Task: estimate the r2SCAN, with HSE06's ε∞ result for Ca2LaRuO6 (calcium lanthanum ruthenium oxide) in No. 7.
Answer: static k value 21.2

Q: What does r²SCAN give for Heusler Cu2TiIn in Fm-3m?
A: The formation energy from the elements is -0.16 eV atom⁻¹.

Task: estimate the r2SCAN+rVV10 result for GaSbTe in No. 62.
Answer: V/N 30.1 Å3/atom

Q: What does r²SCAN give for a (310)-oriented surface of ZnSc2O4 (zinc scandium oxide) in No. 227?
A: The E_surf is 1.48 J m⁻².

Q: What does r2SCAN+U give for Mg30ZnMnO32 (magnesium zinc manganese oxide) in No. 123?
A: The K0 is 167 GPa.

Task: estimate the r²SCAN result for CDyK2O7P in No. 11.
Answer: K0 39 GPa

Q: What does r2SCAN's bands fitted to HSE06's (with spin-orbit coupling) give for Zn3MoN4 (zinc molybdenum nitride) in No. 31 (temperature: 900, bands: hse06, doping: 19)?
A: The signed HSE06+SOC energy gap of the underlying bands (negative = overlap) is 3.28 eV.

Task: estimate the r2SCAN+U with independent particles and r2SCAN+U's gap, at 589 nm result for Gd2W2O9 in P21/c.
Answer: birefringence at 589 nm (if below the direct band gap) 0.145 and sub-direct-gap refractive index n(589 nm) 2.37

Q: What does Boltzmann equation in r2SCAN give for Cd3ZnO4 (cadmium zinc oxide) in No. 31?
A: The relative coherence contribution to the lattice thermal conductivity at room temperature (r2SCAN) is 3.32 %, the κL anisotropy (max/min) at room temperature from the r²SCAN phonon BTE is 1.45, the minimum over directions of the lattice thermal conductivity κl at room temperature from r2SCAN Boltzmann transport is 5.68 W m⁻¹ K⁻¹, the average frequency-normalised phonon broadening at room temperature at the r2SCAN level is 1.3 % and the average lattice thermal conductivity at room temperature from the Boltzmann transport equation with r2SCAN is 6.80 W m⁻¹ K⁻¹.

Q: What does r²SCAN give for LaPtBr (lanthanum platinum bromide) in No. 198?
A: The K0 is 42 GPa.

Q: What does Boltzmann equation in r2SCAN+U give for CoO6TeZn2 in No. 15 (remark: without scattering by spins)?
A: The ratio of maximum to minimum directional lattice thermal conductivity at room temperature from the Boltzmann transport equation with r2SCAN+U is 1.62, the lowest directional κL at room temperature (r2SCAN+U, phonon BTE) is 8.16 W m⁻¹ K⁻¹ and the isotropically averaged lattice contribution to the thermal conductivity at room temperature (DFT+U, r2SCAN functional) is 11.0 W m⁻¹ K⁻¹.

Task: estimate the r2SCAN+U result for Ag2ZnMnO4 (silver zinc manganese oxide) in No. 10.
Answer: phonon mean free path at 50% cumulative lattice thermal conductivity at room temperature (BTE, r2SCAN+U) 51.3 nm and r2SCAN+U BTE 4ph share of heat-carrying phonon scattering at room temperature 18.0 %

Task: estimate the r²SCAN result for La2In3Ge3 (lanthanum indium germanide) in No. 47.
Answer: volumetric mass density 7.14 g/cm3, energy relative to the most stable decomposition products 81 meV/atom, cohesion energy 3.84 eV atom⁻¹ and density of states at the Fermi level 0.51 per eV per atom

Q: What does G₀W₀@r2SCAN give for intermetallic TaNiPt2 in No. 59?
A: The G0W0 quasiparticle lifetime of electrons 2 eV above the Fermi level is 11.3 fs, the G0W0 electron inelastic scattering length at 2 eV is 2.8 nm, the G0W0 electron inelastic scattering length at 5 eV is 1.6 nm, the hot-hole lifetime at 2 eV (G0W0) is 3.0 fs and the inelastic scattering length of holes at 2 eV in the G0W0 approximation is 0.7 nm.

Task: estimate the r²SCAN result for Mg2CoAl8 in P4/mmm.
Answer: magnetic moment per atom 0.00 Bohr magnetons per atom

Q: What does r²SCAN give for MgMnTe2 (magnesium manganese telluride) in No. 122 (temperature: 300)?
A: The proportion of heat-carrying phonon scattering due to four-phonon interactions in an r2SCAN BTE calculation at room temperature is 27.0 % and the r2SCAN BTE mean free path Λ50 at 50% thermal conductivity accumulation at room temperature is 301.1 nm.

Q: What does r²SCAN give for intermetallic Fe6Sn23 in No. 225?
A: The K0 is 56 GPa.

Q: What does HSE give for RbNTeO3F4 in P-1 (remark: without LO-TO splitting)?
A: The highest optical phonon frequency at Γ is 1593 1/cm.

When Ag2S4SiZn (monoclinic, Pc) is measured, the band gap is 3.28 eV (direct).
Q: What does HSE give for Ag2S4SiZn in No. 82?
A: The calculated Eg (direct) is 2.98 eV.

Q: What does r²SCAN give for SrCu3Si2 (strontium copper silicide) in No. 191?
A: The magnetic moment per atom is 0.00 Bohr magnetons per atom.

Task: estimate the r2SCAN+rVV10 with independent particles and G0W0's gap, where absorption reaches 1 per μm result for MgZn4Te5 (magnesium zinc telluride) in No. 156.
Answer: photon energy at α = 1 × 10⁴ cm⁻¹ 2.75 eV

Q: What does r2SCAN+rVV10 give for intermetallic Na7Cd2(10-16) in No. 164?
A: The E_surf is 0.36 J m⁻².

Task: estimate the r²SCAN result for ZrTaSi in I4/mmm.
Answer: volumetric mass density 9.16 g/cm3, energy relative to the most stable decomposition products 17 meV/atom, cohesion energy 6.87 eV atom⁻¹ and density of states at the Fermi level 0.45 per eV per atom

Q: What does r²SCAN give for Hf2Te3 (hafnium telluride) in No. 148?
A: The magnetic moment per atom is 0.00 Bohr magnetons per atom.